{"formula": "Be12Au", "sg": "I4/mmm", "case": "neutral hydrogen in an interstitial position (H_i), 52-atom cell, Au-rich growth conditions", "xc": "GGA-PBEsol", "formation enthalpy [eV]": 1.08}
{"formula": "RbMgBi", "sg": "P4/nmm", "case": "(100) slab, film 9.9 angstroms in thickness", "xc": "GGA-PBEsol", "surface energy σ [J/m²]": 0.39}
{"formula": "ScCu2Ag3", "sg": "Imm2", "xc": "PET-MAD-S 1.6 (machine-learned potential)", "bulk modulus [GPa]": 91}
{"formula": "Li3Ca3Zn5Sn", "sg": "Imm2", "xc": "SG4", "volume [Å³/atom]": 20.5}
{"formula": "SrAgGe3", "sg": "I4mm", "case": "neutral vacant silver site (Va_Ag), 25-atom cell, chemical potentials of the pure elements", "xc": "GGA-PBEsol", "formation enthalpy [eV]": 0.62}
{"formula": "AgCu3", "sg": "R-3m", "case": "(11-20) surface, 4.0 Å film", "xc": "AM05", "E_vac − EF [eV]": 4.19}
{"formula": "HfZrMoN3", "sg": "P63mc", "case": "carbon atom occupying a nitrogen lattice site (C_N) (next to 3 Hf and 3 Mo), substitution level 1/24", "xc": "SOGGA", "remark": "doubtful: it includes the strain energy of another functional's geometry", "substitution energy [eV]": 0.90}
{"formula": "cubic perovskite rubidium trichloromanganate", "xc": "HSE", "calculated largest spacing between adjacent energy levels near the Fermi level [eV]": 5.578, "calculated gap between the highest occupied and lowest unoccupied levels [eV]": 5.578, "largest single-site spin moment (m_max) [μ_B]": 4.528, "lab value": "RbMnCl3 (phase not stated): ordered moment 3.9 μB (for Mn, 4.2 K, from (100)+(003)+(101) magnetic lines, neutron diffraction)"}
{"formula": "La3Ag3In", "sg": "P-1", "case": "neutral boron in an interstitial position (B_i), 28-atom cell, chemical potentials of the pure elements", "xc": "r2SCAN+D3(BJ)-ATM", "formation enthalpy [eV]": 0.50}
{"formula": "ZnCd5Se3Te3", "sg": "Pm", "xc": "GGA-PBEsol", "bulk modulus [GPa]": 47}
{"formula": "InAlPSb", "sg": "P3m1", "case": "neutral antisite aluminum on the antimony sublattice (Al_Sb), 36-atom cell, chemical potentials of the pure elements", "xc": "MS-B86bl", "remark": "doubtful: it includes the strain energy of another functional's geometry", "formation enthalpy [eV]": 0.83}
{"formula": "HfMoN2", "sg": "P-6m2", "case": "neutral Hf interstitial, 32-atom cell", "xc": "EV93", "N(E) within ~0.4 eV of EF [states/eV per atom]": 0.376}
{"formula": "HfFePtAl", "sg": "F-43m", "xc": "HSE", "net spin moment [μ_B/atom]": 0.27}
{"formula": "V4ZnGeC2", "sg": "P-6m2", "case": "(11-20) slab, film 5.9 angstroms in thickness", "xc": "GGA-PBEsol", "E_vac − EF [eV]": 3.96}
{"formula": "MnAl2Ge", "sg": "Cmcm", "case": "(001) surface, 15.7 Å film", "xc": "GGA-PBEsol", "N(E) within ~0.2 eV of EF [states/eV per atom]": 0.423, "spin polarization P close to the Fermi level [%]": -47.11, "largest single-site spin moment (m_max) [μ_B]": 0.532}
{"formula": "Cd4HgSeTe4", "sg": "Cm", "case": "(010) slab, film 4.5 angstroms in thickness", "xc": "HISS", "calculated bandgap [eV]": 2.83}